Calculated properties

A thin (001)-oriented layer of sodium hexafluoroarsenate (NaAsF6) (slab thickness of about 8 Å, indexed in the ordered cell, F atoms nearest the surface replaced with Cl) was studied in DFT (LDA), where its electron affinity (EA) equals 4.6 eV.

Within DFT-r2SCAN, a thin (001)-oriented layer of magnesium oxide (MgO) (thickness ≈ 8 Å, Ni substituted for the outermost Mg) is found to have an electron affinity (EA) of 3.6 eV.

A sheet of In5GaTe5Se was studied in HSE06@PBE (remark: doubtful), where its electron affinity (EA) equals 4.0 eV.

Within DFT-PBE, a (11-20) slab of trigonal In2AsSb in P3m1 (film 4.5 angstroms in thickness) is found to have an electron affinity (EA) of 3.5 eV.